Simulation summary

gas-phase electron-impact process LaCl3·THF + e⁻ → LaCl2·THF + Cl⁺ + 2 e⁻, thf: tetrahydrofuran
functional: ωB97M-V//ωB97X-D3(BJ)
remark: not checked against measurements
reaction threshold energy from thermochemistry at 0 K: 18.69 eV

gas-phase ion-pair formation e⁻ + In(SiMe3)Cl2 → InCl2⁻ + SiMe3⁺ + e⁻
functional: CCSD(T)//ωB97X-D3(BJ)
remark: not checked against measurements
reaction threshold energy from thermochemistry at 0 K: 5.77 eV

gas-phase dissociative electron attachment e⁻ + BPhCl2 → BCl2 + Ph⁻
functional: PBE0-D3(BJ)//ωB97X-D3(BJ)
remark: not checked against measurements
reaction threshold energy from thermochemistry at 0 K: 4.05 eV

gas-phase dissociative ionization e⁻ + Hf(OMe)4(py) → Hf(OMe)4⁺ + pyridine + 2 e⁻, py: pyridine
functional: B2GP-PLYP-D3(BJ)//ωB97X-D3(BJ)
remark: not checked against measurements
reaction threshold energy from thermochemistry at 0 K: 9.89 eV

electron-induced dipolar dissociation of gaseous TaCl4(NH2) into TaCl4⁺ and NH2⁻
functional: CCSD(T)//ωB97X-D3(BJ)
remark: not checked against measurements
reaction threshold energy from thermochemistry at 0 K: 10.08 eV

the gas-phase dissociative ionization e⁻ + Sn(NHMe)(NEtMe) → Sn(NEtMe) + NHMe⁺ (rearranged) + 2 e⁻
functional: CCSD(T)//ωB97X-D3(BJ)
remark: not checked against measurements
reaction threshold energy from thermochemistry at 0 K: 8.90 eV

gas-phase dissociative ionization e⁻ + W(vtms)(CO)4 → W(vtms)(CO)3⁺ + CO + 2 e⁻, vtms: vinyltrimethylsilane
functional: r²SCAN-D4//ωB97X-D3(BJ)
remark: not checked against measurements
reaction threshold energy from thermochemistry at 0 K: 8.90 eV

gas-phase dissociative ionization e⁻ + NbF4(NHtBu) → NbF3(NHtBu) + F⁺ + 2 e⁻
functional: PBE0-D3(BJ)//ωB97X-D3(BJ)
remark: not checked against measurements
reaction threshold energy from thermochemistry at 0 K: 22.53 eV

gas-phase dissociative electron attachment e⁻ + LaCl3(PMe3) → LaCl3⁻ + PMe3
functional: B2GP-PLYP-D3(BJ)//ωB97X-D3(BJ)
remark: not checked against measurements
reaction threshold energy from thermochemistry at 0 K: -0.03 eV

gas-phase dissociative ionization e⁻ + GaCp3 → GaCp2⁺ + Cp + 2 e⁻
functional: PBE0-D3(BJ)//ωB97X-D3(BJ)
remark: not checked against measurements
reaction threshold energy from thermochemistry at 0 K: 8.24 eV

the gas-phase dissociative electron attachment e⁻ + HfF4(OH2) → HfF3(OH2) + F⁻
functional: CCSD(T)//ωB97X-D3(BJ)
remark: not checked against measurements
reaction threshold energy from thermochemistry at 0 K: 3.66 eV

gas-phase dissociative electron attachment e⁻ + GaMe3(thf) → GaMe2(thf) + CH3⁻, thf: tetrahydrofuran
functional: PBE0-D3(BJ)//ωB97X-D3(BJ)
remark: not checked against measurements
reaction threshold energy from thermochemistry at 0 K: 3.35 eV

gas-phase ion-pair formation e⁻ + YCp2(SiH3) → YCp(SiH3)⁺ + Cp⁻ + e⁻
functional: r²SCAN-D4//ωB97X-D3(BJ)
remark: not checked against measurements
reaction threshold energy from thermochemistry at 0 K: 8.36 eV

gas-phase dissociative ionization e⁻ + Ru(vtms)(CO)3 → Ru(vtms)(CO)2⁺ + CO + 2 e⁻, vtms: vinyltrimethylsilane
functional: r²SCAN-D4//ωB97X-D3(BJ)
remark: not checked against measurements
reaction threshold energy from thermochemistry at 0 K: 8.39 eV

gas-phase dissociative electron attachment e⁻ + PdF(acac) → Pd(acac)⁻ + F, acac: acetylacetonato
functional: r²SCAN-D4//ωB97X-D3(BJ)
remark: not checked against measurements
reaction threshold energy from thermochemistry at 0 K: 3.22 eV

gas-phase dissociative ionization e⁻ + Te(NMe2)(OH) → Te(OH) + NMe2⁺ (rearranged) + 2 e⁻
functional: PBE0-D3(BJ)//ωB97X-D3(BJ)
remark: not checked against measurements
reaction threshold energy from thermochemistry at 0 K: 7.79 eV

gas-phase dissociative ionization e⁻ + Cr(CO)4(CNMe) → Cr(CO)3(CNMe) + CO⁺ + 2 e⁻, CNMe: methyl isocyanide
functional: B2GP-PLYP-D3(BJ)//ωB97X-D3(BJ)
remark: this method's mean absolute error is over its lab check's limit
reaction threshold energy from thermochemistry at 0 K: 15.86 eV

gas-phase dissociative electron attachment e⁻ + LaH(OEt)2 → La(OEt)2⁻ + H
functional: ωB97M-V//ωB97X-D3(BJ)
remark: not checked against measurements
reaction threshold energy from thermochemistry at 0 K: 2.26 eV

gas-phase dissociative ionization e⁻ + BMe2(dmae) → BMe(dmae)⁺ + CH3 + 2 e⁻, dmae: 2-dimethylaminoethoxo
functional: CCSD(T)//ωB97X-D3(BJ)
remark: not checked against measurements
reaction threshold energy from thermochemistry at 0 K: 7.84 eV

gas-phase dissociative electron attachment e⁻ + MnCp(CO)2(PF3) → Mn(CO)2(PF3)⁻ + Cp
functional: ωB97M-V//ωB97X-D3(BJ)
remark: not checked against measurements; the double hybrid and the other functionals disagree; a ground state's spin is unsure; spin-contaminated
reaction threshold energy from thermochemistry at 0 K: 3.39 eV

electron-impact dissociative ionization of gaseous Nb(tBu)F4 to NbF4⁺ and neutral tBu, with 2 electrons leaving
functional: ωB97M-V//ωB97X-D3(BJ)
remark: not checked against measurements
reaction threshold energy from thermochemistry at 0 K: 10.21 eV

gas-phase dissociative electron attachment e⁻ + BMe2(dmp) → BMe2 + dmp⁻, dmp: 3-dimethylaminopropyl
functional: ωB97M-V//ωB97X-D3(BJ)
remark: not checked against measurements
reaction threshold energy from thermochemistry at 0 K: 4.94 eV

gas-phase ion-pair formation e⁻ + BMe2(NC4H8) → BMe2⁻ + NC4H8⁺ (rearranged) + e⁻, ligand: pyrrolidino
functional: CCSD(T)//ωB97X-D3(BJ)
remark: not checked against measurements
reaction threshold energy from thermochemistry at 0 K: 10.42 eV

fragmentation of gaseous W(PF3)4 into W(PF3)3 and PF3⁻ upon electron capture
functional: ωB97M-V//ωB97X-D3(BJ)
remark: not checked against measurements
reaction threshold energy from thermochemistry at 0 K: 2.13 eV